Calculated properties

tetragonal BiAu₂Mg (P4/mmm, No. 123), neutral Au on the Mg site, periodic cell with 32 atoms by DFT (r2SCAN) => DOS within ~0.4 eV of E_F 0.334 states/eV per atom
hexagonal IrTiGe (P6₃/mmc, No. 194) by DFT (r2SCAN) => DOS within ~0.4 eV of E_F 0.584 states/eV per atom
tetragonal AgPdZr (P4/nmm, No. 129), Hf atom occupying a Zr lattice site, 1 out of 8 by DFT (PBEsol) => DOS within ~0.4 eV of E_F 0.616 states/eV per atom
cubic Pd₃V (Pm3̄m, No. 221) by HISS => DOS within ~0.4 eV of E_F 0.504 states/eV per atom, electron spin polarization in an energy window around E_F -30.11 %, highest spin moment of any atom 2.583 Bohr magnetons
RuO2 (Pa-3) by SOGGA => DOS within ~0.4 eV of E_F 0.523 states/eV per atom
Ag12InAl3 (P4/mmm), neutral Ag vacancy (site 2 of 5), 32-atom cell by TM (remark: doubtful) => DOS within ~0.4 eV of E_F 0.337 states/eV per atom
rhombohedral Ti₅ZrHf₂N₈ (R3m, No. 160) by N12 => DOS within ~0.4 eV of E_F 0.398 states/eV per atom
tetragonal SnIn₃Sc₁₂ (P4/mmm, No. 123), Si atom occupying an In lattice site (site 1 of 2), 1 out of 6 by r2SCAN+rVV10 (remark: doubtful: the average over energy may be far from the value at the Fermi level itself, and can even change the other way) => DOS within ~0.4 eV of E_F 1.430 states/eV per atom
monoclinic Mo₂AsP₂ (Cm, No. 8) by hybrid DFT (HSE06) => DOS within ~0.4 eV of E_F 0.287 states/eV per atom, ΔE_mix vs. C2/m Mo₂P₃ and C2/m Mo₂As₃ 9.207 meV per atom
orthorhombic MoCaO₃ (Pnma, No. 62), Sb atom occupying a Ca lattice site, x_Sb = 12.5% by DFT (PBEsol) => DOS within ~0.4 eV of E_F 0.512 states/eV per atom
half-Heusler NiYbSb, Cu atom occupying a Ni lattice site, 1 out of 8 by optB88-vdW (remark: 4f moments left out) => DOS within ~0.4 eV of E_F 0.875 states/eV per atom, total spin magnetic moment of the cell 0.000 Bohr magnetons, highest spin moment of any atom 0.001 Bohr magnetons
Ta2W4PS9Se2 (P1), close pair by r2SCAN+D3(BJ) => DOS within ~0.4 eV of E_F 0.282 states/eV per atom, energy of the pair relative to the two isolated defects -0.823 eV
orthorhombic Cu₃NiO₆ (Cmmm, No. 65), Cl atom occupying an O lattice site (4-fold site), 1 out of 18 by TM => DOS within ~0.4 eV of E_F 0.470 states/eV per atom, electron spin polarization in an energy window around E_F -13.58 %, total spin magnetic moment of the cell 9.437 Bohr magnetons, highest spin moment of any atom 0.837 Bohr magnetons
trigonal NbTaN (P3̄m1, No. 164) by DFT (r2SCAN) => DOS within ~0.4 eV of E_F 0.429 states/eV per atom
A15 Cr3Rh (Pm-3n) by DFT (PBEsol) => DOS within ~0.4 eV of E_F 1.427 states/eV per atom
La2TiIr4Ge3 (P-4m2), neutral Ge vacancy (4-fold site), 30-atom cell by hybrid DFT (HSE06) (remark: doubtful: the average over energy may be far from the value at the Fermi level itself, and can even change the other way) => DOS within ~0.4 eV of E_F 0.412 states/eV per atom
trigonal In₃Co₂ (P3̄m1, No. 164), Ni atom occupying a Co lattice site, 1 out of 12 by hybrid DFT (HSE06) (remark: doubtful: the cells may differ in a second way, such as a distortion that only some of them made, so their differences needn't come from the stated change) => DOS within ~0.4 eV of E_F 0.231 states/eV per atom, electron spin polarization in an energy window around E_F -21.62 %, total spin magnetic moment of the cell 15.56 Bohr magnetons, highest spin moment of any atom 1.793 Bohr magnetons
TaCo2Al (Fm-3m), Zr substituting for Ta, 1 in 8 by hybrid DFT (HSE06) => DOS within ~0.4 eV of E_F 0.272 states/eV per atom, electron spin polarization in an energy window around E_F 27.03 %, total spin magnetic moment of the cell 15.21 Bohr magnetons, highest spin moment of any atom 1.358 Bohr magnetons
chromium gallium carbide MAX phase (P6₃/mmc, No. 194), Co atom occupying a Ga lattice site, 1 out of 8 by hybrid DFT (HSE06) (remark: doubtful: the cell isn't fully relaxed) => DOS within ~0.4 eV of E_F 0.278 states/eV per atom, electron spin polarization in an energy window around E_F -10.00 %, total spin magnetic moment of the cell 38.95 Bohr magnetons, highest spin moment of any atom 2.570 Bohr magnetons
cubic CoUBa₂O₆ (Fm3̄m, No. 225), Nb atom occupying a U lattice site, 1 out of 4 by DFT (PBEsol) (remark: doubtful) => DOS within ~0.4 eV of E_F 0.449 states/eV per atom, electron spin polarization in an energy window around E_F -66.29 %
orthorhombic In₁₆Au₂AgNi₅ (I222, No. 23) by hybrid DFT (HSE06) => DOS within ~0.4 eV of E_F 0.360 states/eV per atom, ΔE_mix vs. Ibam Ag₃AuIn₈ and Ibam Ni₃AuIn₈ 7.013 meV per atom
rhombohedral NiLi₂O₆I (R3, No. 146) by hybrid DFT (HSE06) (remark: doubtful: the run may have ended in a false, metastable or unconverged electronic or spin state) => DOS within ~0.4 eV of E_F 0.198 states/eV per atom, electron spin polarization in an energy window around E_F 99.72 %
monoclinic WLuSr₂O₆ (C2/m, No. 12) by r2SCAN+D3(BJ) => DOS within ~0.4 eV of E_F 0.370 states/eV per atom
Zr4GaSnN2 (P-6m2), neutral Zr interstitial, 32-atom cell by r2SCAN-L => DOS within ~0.4 eV of E_F 0.482 states/eV per atom